Calculated properties

| crystal | symmetry | system | method | surface energy [J/m²] |
|---|---|---|---|---|
| CsRu2As2 | I4/mmm | (001) surface, another cut | r2SCAN+rVV10 | 0.74 |
| GaLiN4Si2 | No. 6 | (201) face | r2SCAN | 1.86 |
| iridium monosilicide | No. 194 | (10-10) face | PBE | 1.37 |
| Ba3Ge4Ir4 | No. 217 | (211) face | r2SCAN+rVV10 | 1.15 |